Calculated properties

When intermetallic Ca4AuZn3 (P4/mmm, #123) is calculated with r2SCAN, the mass density is 4.76 g/cm³, the formation energy ΔE_cp relative to the most competing phases is 55 meV per atom, the atomization energy per atom is 2.40 eV/atom and the density of states at the Fermi energy is 0.62 per eV per atom.

When Mo2B (Cmcm) is calculated with r2SCAN, the mass density is 9.24 g/cm³, the formation energy ΔE_cp relative to the most competing phases is 19 meV per atom, the atomization energy per atom is 6.13 eV/atom and the density of states at the Fermi energy is 0.38 per eV per atom. As measured, Mo2B (tetragonal, I4/mcm) has a density of 9.31 g/cm³ (theoretical density).